Relaxed structures from a DFT study of interstitial H at the P core of the Lomer edge dislocation in GaP (F-43m)

They can include metastable forms and reference structures, such as a clean host or a free molecule. Learned potentials proposed many of the starting structures, and made any amorphous part.

The defect in the dipole's cell (Ga280HP280, charge -3), relaxed in r2SCAN:
561
Lattice="19.1433 -19.3605 -1.9294 19.1434 19.3605 1.9258 0 0 15.4207" pbc="T T T"
Ga 19.157 -17.289 -0.001
P 21.179 -15.914 -0.002
P 17.384 -15.823 0.01
Ga 23.493 -11.814 -0.002
Ga 15.911 -11.657 0.002
Ga 19.682 -11.733 0.007
Ga 12.142 -11.508 0.001
P 25.489 -10.487 -0.003
P 21.615 -10.366 0
P 14.074 -10.253 0
P 17.826 -10.321 -0.001
P 10.206 -10.248 0
Ga 8.29 -6.411 -0.002
Ga 12.12 -6.409 -0.002
Ga 15.879 -6.301 -0.002
Ga 19.612 -6.205 -0.004
Ga 23.473 -6.2 -0.001
Ga 27.367 -6.191 0.022
Ga 31.319 -6.188 0.022
P 10.204 -5.158 -0.002
P 6.452 -5.02 -0.001
P 13.957 -5.019 -0.002
P 17.666 -4.834 -0.003
P 21.488 -4.816 -0.008
P 25.375 -4.781 -0.006
P 33.317 -4.783 -0.006
Ga 8.995 -1.189 -0.002
Ga 11.418 -1.189 -0.001
Ga 5.311 -0.787 -0.001
Ga 15.104 -0.788 -0.003
Ga 1.445 -0.703 -0.003
Ga 18.973 -0.705 -0.007
Ga 22.883 -0.658 -0.016
Ga 31.878 -0.652 -0.035
Ga 26.813 -0.611 -0.033
Ga 35.83 -0.643 -0.01
P 29.341 -4.803 0.085
P 18.767 -18.639 1.925
Ga 17.614 -14.471 1.926
Ga 21.393 -14.547 1.924
P 23.404 -13.21 1.924
P 19.566 -13.1 1.926
P 15.84 -12.983 1.926
Ga 25.475 -9.062 1.927
Ga 10.205 -8.958 1.926
Ga 14.068 -8.96 1.926
Ga 17.831 -8.98 1.925
Ga 21.616 -8.977 1.925
P 8.269 -7.698 1.927
P 12.14 -7.696 1.926
P 15.948 -7.615 1.926
P 19.7 -7.577 1.924
P 23.547 -7.611 1.925
P 27.397 -7.634 1.933
Ga 10.205 -3.88 1.926
Ga 6.568 -3.711 1.926
Ga 13.842 -3.709 1.926
Ga 17.482 -3.474 1.925
Ga 21.315 -3.44 1.923
Ga 25.254 -3.38 1.924
Ga 33.43 -3.379 1.924
P 8.447 -2.428 1.926
P 11.962 -2.428 1.926
P 4.906 -2.127 1.926
P 15.504 -2.127 1.925
P 19.302 -2.059 1.922
P 23.173 -2.029 1.922
P 31.5 -1.951 1.93
P 35.517 -2.026 1.917
P 27.174 -1.941 1.922
Ga 7.854 1.827 1.926
Ga 12.563 1.826 1.926
Ga 3.876 2.015 1.927
Ga 16.544 2.012 1.924
Ga 20.411 2.06 1.92
Ga 24.179 2.115 1.902
Ga 34.554 2.137 1.914
Ga 31.009 2.546 1.906
Ga 27.699 2.558 1.915
P 10.208 2.97 1.926
P 5.986 3.324 1.927
P 14.432 3.322 1.926
P 18.386 3.439 1.924
P 22.197 3.512 1.927
P 25.761 3.775 1.924
P 32.945 3.772 1.925
P 29.359 4.103 1.917
Ga 8.268 7.393 1.928
Ga 12.147 7.392 1.927
Ga 16.067 7.541 1.927
Ga 19.889 7.605 1.93
Ga 23.645 7.698 1.927
Ga 27.416 7.848 1.926
P 10.207 8.845 1.928
P 14.069 8.872 1.927
P 17.953 8.98 1.928
P 21.731 9.036 1.927
P 25.483 9.102 1.926
Ga 23.675 13.057 1.924
Ga 16.078 13.156 1.927
Ga 19.942 13.152 1.924
P 18.063 14.542 1.924
P 21.886 14.525 1.925
Ga 29.341 -3.288 1.97
P 17.382 -15.825 3.841
Ga 15.911 -11.657 3.85
Ga 19.681 -11.734 3.845
Ga 19.156 -17.29 3.851
P 21.179 -15.915 3.85
Ga 23.489 -11.817 3.851
Ga 12.142 -11.508 3.851
P 25.484 -10.492 3.851
P 21.613 -10.366 3.851
P 14.074 -10.253 3.852
P 17.825 -10.32 3.852
P 10.206 -10.248 3.852
Ga 8.289 -6.41 3.855
Ga 12.12 -6.408 3.854
Ga 15.878 -6.3 3.854
Ga 19.61 -6.207 3.853
Ga 23.472 -6.204 3.852
Ga 27.376 -6.198 3.852
Ga 31.309 -6.19 3.852
P 10.204 -5.158 3.854
P 6.452 -5.019 3.855
P 13.957 -5.018 3.854
P 17.667 -4.833 3.853
P 21.488 -4.819 3.853
P 25.378 -4.789 3.853
P 29.334 -4.774 3.853
P 33.315 -4.792 3.851
Ga 8.994 -1.189 3.854
Ga 11.418 -1.188 3.854
Ga 5.309 -0.789 3.854
Ga 15.104 -0.788 3.853
Ga 1.442 -0.708 3.855
Ga 18.971 -0.71 3.853
Ga 22.866 -0.67 3.853
Ga 35.83 -0.667 3.851
Ga 26.8 -0.594 3.852
Ga 31.888 -0.596 3.851
P 7.418 0.51 3.854
P 12.995 0.509 3.853
P 3.506 0.668 3.855
P 16.908 0.666 3.853
P 20.791 0.717 3.853
P 24.673 0.8 3.852
P 34.034 0.811 3.851
P 28.232 1.293 3.853
P 30.471 1.294 3.851
Ga 10.209 4.435 3.854
Ga 6.149 4.706 3.854
Ga 14.271 4.703 3.853
Ga 18.173 4.803 3.853
Ga 21.97 4.861 3.853
Ga 25.659 5.088 3.852
Ga 33.046 5.09 3.851
Ga 29.356 5.342 3.851
P 8.247 5.947 3.854
P 12.17 5.946 3.854
P 16.16 6.145 3.853
P 20.011 6.237 3.853
P 23.722 6.374 3.853
P 27.426 6.565 3.852
P 31.281 6.57 3.852
Ga 10.204 10.288 3.856
Ga 14.077 10.299 3.857
Ga 17.943 10.371 3.853
Ga 21.722 10.376 3.853
Ga 25.486 10.396 3.852
P 12.151 11.731 3.863
P 16.01 11.743 3.853
P 23.606 11.742 3.853
P 19.853 11.781 3.852
Ga 18.234 15.922 3.853
Ga 22.071 15.886 3.852
P 20.25 17.303 3.85
Ga 17.628 -14.445 5.747
Ga 29.341 -3.289 5.736
P 18.771 -18.633 5.781
Ga 21.4 -14.548 5.776
P 23.408 -13.21 5.779
P 19.578 -13.093 5.767
P 15.839 -12.979 5.776
Ga 25.475 -9.063 5.776
Ga 10.206 -8.962 5.782
Ga 14.069 -8.963 5.781
Ga 17.833 -8.981 5.779
Ga 21.615 -8.979 5.778
P 8.27 -7.701 5.782
P 12.141 -7.699 5.781
P 15.949 -7.617 5.781
P 19.7 -7.577 5.781
P 23.546 -7.612 5.779
P 27.397 -7.635 5.771
Ga 10.205 -3.88 5.782
Ga 6.568 -3.71 5.782
Ga 13.842 -3.709 5.782
Ga 17.482 -3.474 5.782
Ga 21.314 -3.441 5.783
Ga 25.253 -3.38 5.782
Ga 33.431 -3.38 5.779
P 8.447 -2.428 5.782
P 11.962 -2.428 5.782
P 4.905 -2.127 5.783
P 15.504 -2.126 5.782
P 19.302 -2.059 5.783
P 23.172 -2.029 5.785
P 31.502 -1.951 5.773
P 35.517 -2.027 5.784
P 27.174 -1.941 5.781
Ga 7.854 1.826 5.781
Ga 12.564 1.826 5.781
Ga 3.876 2.015 5.782
Ga 16.545 2.011 5.782
Ga 20.412 2.059 5.786
Ga 24.18 2.114 5.803
Ga 34.551 2.135 5.788
Ga 31.009 2.548 5.795
Ga 27.699 2.558 5.791
P 10.208 2.968 5.781
P 5.986 3.323 5.781
P 14.433 3.321 5.781
P 18.388 3.438 5.782
P 22.198 3.511 5.779
P 25.761 3.775 5.781
P 32.945 3.773 5.778
P 29.358 4.104 5.787
Ga 8.267 7.392 5.781
Ga 12.148 7.391 5.78
Ga 16.071 7.539 5.78
Ga 19.89 7.605 5.776
Ga 23.645 7.698 5.778
Ga 27.416 7.848 5.779
P 10.207 8.843 5.781
P 14.073 8.868 5.78
P 17.954 8.98 5.779
P 21.731 9.036 5.778
P 25.483 9.102 5.778
Ga 23.675 13.058 5.78
Ga 16.078 13.15 5.781
Ga 19.94 13.152 5.781
P 18.061 14.541 5.781
P 21.886 14.526 5.78
P 29.341 -4.804 7.619
Ga 19.188 -17.284 7.7
P 21.201 -15.908 7.708
P 17.468 -15.753 7.688
Ga 23.494 -11.814 7.706
Ga 15.914 -11.659 7.705
Ga 19.681 -11.736 7.701
Ga 12.145 -11.51 7.711
P 25.489 -10.488 7.706
P 21.614 -10.368 7.704
P 10.207 -10.251 7.709
P 14.076 -10.255 7.708
P 17.827 -10.321 7.706
Ga 8.29 -6.412 7.709
Ga 12.121 -6.41 7.709
Ga 15.879 -6.302 7.709
Ga 19.612 -6.206 7.71
Ga 23.472 -6.202 7.707
Ga 27.366 -6.192 7.682
Ga 31.319 -6.189 7.682
P 10.205 -5.16 7.709
P 6.452 -5.021 7.709
P 13.958 -5.02 7.709
P 17.666 -4.834 7.709
P 21.488 -4.817 7.713
P 25.373 -4.782 7.711
P 33.318 -4.784 7.708
Ga 8.995 -1.189 7.709
Ga 11.418 -1.188 7.71
Ga 5.311 -0.787 7.71
Ga 15.104 -0.787 7.71
Ga 1.445 -0.703 7.712
Ga 18.973 -0.705 7.713
Ga 22.882 -0.659 7.722
Ga 31.875 -0.65 7.738
Ga 26.813 -0.611 7.736
Ga 35.831 -0.645 7.711
P 7.42 0.511 7.71
P 12.994 0.51 7.71
P 3.51 0.672 7.711
P 16.906 0.668 7.71
P 20.794 0.72 7.716
P 24.667 0.83 7.747
P 34.054 0.852 7.726
P 28.233 1.283 7.717
P 30.465 1.26 7.712
Ga 10.208 4.435 7.707
Ga 6.151 4.706 7.708
Ga 14.267 4.704 7.708
Ga 18.166 4.806 7.707
Ga 21.956 4.879 7.697
Ga 25.656 5.095 7.71
Ga 33.04 5.099 7.702
Ga 29.351 5.347 7.719
P 8.248 5.948 7.708
P 12.168 5.947 7.708
P 16.155 6.147 7.708
P 20 6.244 7.7
P 23.718 6.379 7.703
P 27.423 6.571 7.707
P 31.277 6.576 7.706
Ga 10.204 10.288 7.707
Ga 14.076 10.298 7.705
Ga 17.943 10.37 7.707
Ga 21.723 10.374 7.707
Ga 25.486 10.392 7.708
P 12.151 11.73 7.699
P 16.01 11.742 7.708
P 23.606 11.74 7.707
P 19.854 11.779 7.708
Ga 18.234 15.922 7.709
Ga 22.07 15.886 7.709
P 20.25 17.302 7.711
Ga 29.332 -3.424 9.525
Ga 34.669 2.276 9.53
P 18.821 -18.627 9.636
Ga 21.408 -14.541 9.636
Ga 17.642 -14.432 9.636
P 23.415 -13.203 9.636
P 19.591 -13.081 9.636
P 15.846 -12.976 9.636
Ga 25.484 -9.051 9.63
Ga 10.206 -8.962 9.637
Ga 14.071 -8.964 9.636
Ga 17.833 -8.984 9.636
Ga 21.616 -8.982 9.635
P 8.269 -7.701 9.637
P 12.141 -7.7 9.636
P 15.95 -7.618 9.636
P 19.701 -7.58 9.636
P 23.546 -7.612 9.634
P 27.407 -7.615 9.625
Ga 10.205 -3.88 9.636
Ga 6.567 -3.712 9.636
Ga 13.844 -3.711 9.636
Ga 17.485 -3.474 9.636
Ga 21.331 -3.427 9.642
P 8.447 -2.429 9.636
P 11.963 -2.43 9.636
P 4.905 -2.127 9.637
P 15.505 -2.127 9.637
P 19.304 -2.059 9.64
P 27.274 -2.068 9.573
P 31.389 -2.08 9.586
P 35.498 -2.022 9.637
Ga 7.861 1.828 9.637
Ga 12.557 1.827 9.636
Ga 3.893 2.018 9.636
Ga 16.531 2.016 9.636
Ga 20.391 2.071 9.643
Ga 31.021 2.534 9.634
Ga 27.667 2.554 9.642
P 10.208 2.971 9.637
P 5.996 3.327 9.638
P 14.423 3.324 9.637
P 18.368 3.446 9.637
P 22.148 3.555 9.626
P 25.734 3.782 9.628
P 32.949 3.784 9.63
P 29.355 4.085 9.636
Ga 8.268 7.393 9.635
Ga 12.146 7.392 9.635
Ga 16.065 7.542 9.636
Ga 19.888 7.605 9.632
Ga 23.644 7.694 9.636
Ga 27.415 7.846 9.638
P 10.206 8.845 9.635
P 14.068 8.872 9.635
P 17.951 8.98 9.633
P 21.731 9.034 9.634
P 25.481 9.1 9.635
Ga 23.675 13.056 9.635
Ga 16.079 13.154 9.636
Ga 19.942 13.15 9.637
P 18.064 14.541 9.637
P 21.886 14.524 9.636
Ga 25.272 -3.371 9.653
Ga 33.391 -3.384 9.658
P 23.189 -2.015 9.656
Ga 24.097 2.161 9.695
Ga 19.189 -17.283 11.571
P 21.202 -15.907 11.563
P 17.47 -15.751 11.584
Ga 23.497 -11.808 11.565
Ga 15.915 -11.659 11.567
Ga 19.682 -11.735 11.571
Ga 12.145 -11.51 11.562
P 25.492 -10.476 11.563
P 21.615 -10.366 11.567
P 10.207 -10.251 11.564
P 14.076 -10.256 11.564
P 17.828 -10.321 11.566
Ga 8.289 -6.411 11.564
Ga 12.121 -6.41 11.564
Ga 15.88 -6.301 11.564
Ga 19.613 -6.206 11.563
Ga 23.475 -6.203 11.562
Ga 27.392 -6.193 11.562
Ga 31.284 -6.193 11.562
P 10.204 -5.159 11.564
P 6.451 -5.02 11.564
P 13.958 -5.019 11.564
P 17.667 -4.835 11.563
P 21.49 -4.819 11.563
P 25.384 -4.798 11.563
P 29.333 -4.773 11.561
P 33.303 -4.814 11.561
Ga 8.996 -1.192 11.564
Ga 11.417 -1.191 11.564
Ga 28.054 -1.076 11.562
Ga 30.542 -1.109 11.562
Ga 5.324 -0.79 11.565
Ga 15.094 -0.788 11.563
Ga 1.482 -0.705 11.565
Ga 18.956 -0.699 11.563
Ga 35.921 -0.692 11.562
Ga 22.908 -0.582 11.563
P 7.427 0.512 11.565
P 12.988 0.511 11.564
H 33.15 0.583 11.565
P 3.531 0.672 11.566
P 16.891 0.67 11.563
P 20.764 0.725 11.563
P 24.654 0.901 11.563
P 34.47 1.103 11.563
P 28.209 1.298 11.563
P 30.469 1.287 11.562
Ga 10.208 4.438 11.565
Ga 6.156 4.71 11.565
Ga 14.263 4.708 11.565
Ga 18.159 4.811 11.565
Ga 21.944 4.886 11.563
Ga 25.657 5.088 11.563
Ga 33.053 5.097 11.562
Ga 29.355 5.335 11.563
P 8.251 5.953 11.566
P 12.165 5.952 11.565
P 16.149 6.153 11.565
P 19.991 6.253 11.563
P 23.717 6.376 11.563
P 27.427 6.564 11.563
P 31.281 6.568 11.562
Ga 10.202 10.296 11.558
Ga 14.067 10.309 11.559
Ga 17.943 10.367 11.562
Ga 21.722 10.372 11.563
Ga 25.485 10.393 11.563
P 12.139 11.747 11.554
P 16.01 11.741 11.562
P 23.605 11.739 11.563
P 19.853 11.777 11.564
Ga 18.222 15.924 11.566
Ga 22.069 15.885 11.563
P 20.248 17.303 11.566
Ga 24.097 2.161 13.431
P 18.771 -18.632 13.489
Ga 21.402 -14.546 13.495
Ga 17.63 -14.444 13.526
P 23.41 -13.206 13.491
P 19.58 -13.092 13.505
P 15.839 -12.979 13.496
Ga 10.206 -8.962 13.491
Ga 14.069 -8.963 13.492
Ga 17.833 -8.982 13.493
Ga 21.618 -8.978 13.494
Ga 25.485 -9.049 13.495
P 8.269 -7.701 13.492
P 12.141 -7.699 13.491
P 15.949 -7.617 13.492
P 19.701 -7.579 13.491
P 23.547 -7.609 13.492
P 27.407 -7.614 13.499
Ga 10.205 -3.88 13.491
Ga 6.567 -3.711 13.492
Ga 13.844 -3.71 13.492
Ga 17.485 -3.473 13.49
Ga 21.332 -3.427 13.483
Ga 25.273 -3.37 13.472
Ga 33.39 -3.384 13.465
P 8.447 -2.429 13.492
P 11.963 -2.43 13.492
P 4.905 -2.127 13.492
P 15.505 -2.127 13.49
P 19.304 -2.059 13.487
P 31.388 -2.081 13.537
P 23.189 -2.015 13.471
P 35.496 -2.022 13.486
Ga 7.862 1.828 13.493
Ga 12.558 1.827 13.492
Ga 3.894 2.018 13.495
Ga 16.531 2.016 13.491
Ga 20.391 2.071 13.485
Ga 31.022 2.533 13.491
Ga 27.667 2.554 13.484
P 10.209 2.971 13.493
P 5.997 3.326 13.492
P 14.423 3.324 13.492
P 18.368 3.446 13.492
P 22.148 3.555 13.501
P 25.735 3.782 13.498
P 32.95 3.784 13.494
P 29.356 4.085 13.489
Ga 8.27 7.401 13.493
Ga 12.144 7.4 13.492
Ga 16.062 7.548 13.493
Ga 19.887 7.606 13.495
Ga 23.644 7.694 13.49
Ga 27.415 7.846 13.488
P 10.206 8.856 13.492
P 14.064 8.883 13.492
P 17.95 8.982 13.494
P 21.731 9.034 13.492
P 25.481 9.1 13.49
Ga 16.075 13.146 13.491
Ga 23.674 13.056 13.491
Ga 19.939 13.151 13.491
P 18.057 14.539 13.491
P 21.884 14.524 13.491
Ga 29.333 -3.424 13.598
P 27.275 -2.067 13.552
Ga 34.672 2.278 13.596
P 7.42 0.511 15.419
P 12.994 0.51 15.418
P 3.511 0.672 15.419
P 16.906 0.668 15.416
P 20.794 0.72 15.411
P 24.667 0.831 15.378
P 34.056 0.856 15.398
P 28.233 1.283 15.409
P 30.465 1.257 15.41
Ga 10.208 4.438 15.42
Ga 6.153 4.708 15.421
Ga 14.266 4.706 15.419
Ga 18.164 4.808 15.419
Ga 21.955 4.88 15.429
Ga 25.656 5.095 15.416
Ga 33.041 5.099 15.423
Ga 29.351 5.347 15.405
P 8.249 5.952 15.419
P 12.167 5.95 15.419
P 16.152 6.15 15.419
P 19.999 6.245 15.426
P 23.718 6.379 15.423
P 27.423 6.57 15.418
P 31.277 6.575 15.419
Ga 10.202 10.296 15.426
Ga 14.066 10.31 15.425
Ga 17.941 10.37 15.421
Ga 21.722 10.373 15.419
Ga 25.486 10.392 15.418
P 12.139 11.748 15.429
P 16.008 11.743 15.422
P 23.606 11.74 15.418
P 19.853 11.778 15.419
Ga 18.221 15.924 15.416
Ga 22.068 15.885 15.419
P 20.247 17.303 15.416
